H1 K1 Rb2 Te1 (space group P4/mmm) (+3% uniaxial strain along [100]) was studied in r2SCAN+D3(BJ)-ATM, where its calculated Eg^dir equals 3.080 eV.
Ag1 Cu3 (space group Pmmm) was studied in DFT-PBEsol, where its V/N equals 12.7 A^3/atom.
Within DFT-PBEsol, As4 Cd1 Mg1 (space group F222) is found to have a V/N of 24.2 A^3/atom.
FePb2 (space group P42/mnm) was studied in DFT-PBEsol (remark: not the ground state; without LO-TO splitting), where its highest optical phonon frequency at Γ equals 248 cm^-1.